Calculated properties

Crystal & Space group & Case & Functional & Remark & Result & experiment \\
\hline
clean Cu(111) & - & reaction Hf(NMe2)4 → C8H23HfN4* + H* (by C-H scission; Hf(NMe2)4 = tetrakis(dimethylamido)hafnium) at a full inhibitor layer of CF3COOH (bound by CF3COOH → C2O2F3* + ½ H2; 6.1 per nm²), supercell area of 1.48 nm² & rev-vdW-DF2//r2SCAN+rVV10 & not checked against measurements; a higher saddle may lie on the way; a surface atom is drawn up, over an unknown barrier; an unconfirmed saddle; the adsorbed precursor is ionized, so this holds only at about one per cell; the inhibitors move aside, over an unknown barrier & activation energy from the adsorbed state 3.29 eV & - \\
aluminium nitride & No. 186 & ordered Ge-for-Al substitution (1 per 8 Al sites), B4 parent lattice, cell formula Al7GeN8, cell symmetry P3m1, total charge 0 & DFT (r2SCAN) & - & mean a-axis lattice parameter in terms of the host cell 3.131 Å; average c-axis length normalized to the host unit cell 5.071 Å; ΔV per Ge atom vs. the undoped host 6.0 Å^3 & - \\
IrO2 & P42/mnm & - & DFT (r2SCAN) & - & length of lattice vector a 4.4879 Å; c-axis lattice parameter 3.1614 Å & a = 4.49, c = 3.14 Å (rutile) \\
bare amorphous InGaZnO4 & - & F atom (bonded to Ga and Zn of the surface) of reacted F2 (split into F (on Ga and Zn) and F (on Zn)), coverage 0.86 per nm² & r2SCAN ΔSCF on r2SCAN+rVV10 geometries & not checked against measurements; one small patch, and a learned potential made the glass; other products may be lower & F 1s binding energy shift relative to F bonded to F in gas-phase F2 -6.24 eV; F 1s XPS shift, initial-state part (ref. F bonded to F in F2 gas) -3.36 eV; final-state contribution to the F 1s core-level shift relative to F bonded to F in gas-phase F2 -2.88 eV & - \\
Ti(0001) with 0.8 I/nm² on the terrace & - & etch step *TiI + *I → TiI2(g) (the Ti is an adatom, and takes I from the terrace), cell area 1.19 nm² & RPBE//r2SCAN+rVV10 & not checked against measurements; its electronic state is in doubt; r2SCAN+rVV10's magnetism here may be an artefact; the open-shell product is less sure & ΔE to the separated products 4.00 eV; product desorption energy 4.01 eV & - \\
the gas-phase dissociation MoH → Mo + H & - & - & PBE0-D3(BJ)//ωB97X-D3(BJ) & not checked against measurements & BDE(0 K) 2.26 eV & - \\
bare Co(0001) & - & ordered monolayer of the amine C18H39N (R-NH2 → RNH2*, R = octadecyl), 4.76 molecules per nm², 1 per cell & rev-vdW-DF2 & not checked against measurements; uncertain by about 0.2 μB & Δμ_spin of the ferromagnetic slab (coated − uncoated) -0.3 μB per molecule & - \\
missing O atom near the interface of amorphous SiO2 with amorphous InGaZnO4, atomistic model 2 & - & 0.5 Å deep in the a-InGaZnO4 layer measured from interface 2, bonded to 2 In and 1 Si & HISS & one site in one model; shallow levels aren't counted; the defect moves or rebonds away from this site; a lower structure may be missing & stable charge state q for any EF in the a-InGaZnO4 gap 2 e & - \\
amorphous indium gallium zinc oxide with an atomic ratio of In:Ga:Zn = 1:2:1 & - & O atom (bonded to 2 In and 2 Zn; 3.17 Å from the defect) at an O vacancy (charge 0; the missing O was bonded to 1 In, 2 Ga and 1 Zn; nearest metals Ga at 1.6 Å, In at 1.6 Å, Zn at 1.9 Å, Ga at 3.2 Å and Ga at 3.2 Å) & LAK on r2SCAN geometries & such values missed their lab check; a learned potential made the glass; includes a lasting rearrangement of the glass & ¹⁷O quadrupole coupling C_Q (eQV_zz/h) -2.56 MHz & - \\
gas-phase dissociation SnMe3(SMe) → SnMe3 + SMe & - & - & ωB97M-V//ωB97X-D3(BJ) & not checked against measurements & BDE(0 K) 3.08 eV & - \\
α-cristobalite SiO2(101) with 4.9 single silanols per nm² & - & C atom (in C2H7NSi; bonded to 3 H and N; one of 2 alike) of the adsorbed product of the step O-SiH(NMe2)2* + H → O-SiH(NMe2)* + HNMe2 (earlier: SiH(NMe2)3 binds at O-H and loses NMe2 as HNMe2), coverage 0.61 per nm² & PBEsol ΔSCF on r2SCAN+rVV10 geometries & not checked against measurements; the product may have lower forms & C 1s binding energy shift with respect to C bound to 3 H and one N in gaseous tris(dimethylamino)silane 0.21 eV & - \\
the gas-phase dissociation ReOF3 → ReOF2 + F & - & - & r2SCAN-D4//ωB97X-D3(BJ) & not checked against measurements & BDE(0 K) 4.35 eV & - \\
clean TiN(100) & - & surface Ti atom (bonded to 5 N, and to I of the adsorbate; level with the adsorbate-free surface's top heavy atom; one of 2 alike) beside intact adsorbed SiH2I2, at a coverage of 0.86/nm² & r2SCAN+rVV10 & partly dissociated, with a bond stretched by over 18% & shortest Ti–N bond length 2.11 Å; longest Ti-N bond distance 2.13 Å; length of the Ti-I bond to the adsorbed species 2.85 Å & - \\
otherwise H-passivated (110) surface of Si & - & band of the bend of SiH bonded to three Si (4 modes per cell) at the reacting site before the step PH3(g) → PH2* + H* (at two bonded surface atoms (bare Si and bare Si)), simulation cell of 1.3 nm² & DFT-PBEsol & not checked against measurements; rough, from few k-points & in-plane IR intensity per cell (x + y) 1100 km/mol & - \\
WCl6 on W(110) & - & - & rev-vdW-DF2 & this method missed its lab check; some starts fell apart, so it may be short-lived & adsorption energy E_ads (negative = bound) -3.15 eV; formation energy referenced to solid W and gas-phase HCl and H2 -4.42 eV & - \\
S occupying Al sites at the coincidence-lattice interface of IrAl(110) against Ta-terminated TaN(0001) (WC structure) & - & one solute per 1.14 nm² of interface, lattice-matched at 9:16 surface cells with a 5.9° twist, mismatch strain of -0.4% and -4.2% taken up by TaN & RPBE & not checked against measurements; an idealized interface, with no sites tried inside the TaN & solute binding energy at the most stable site relative to a substitutional site in bulk IrAl, negative if bound -2.03 eV & - \\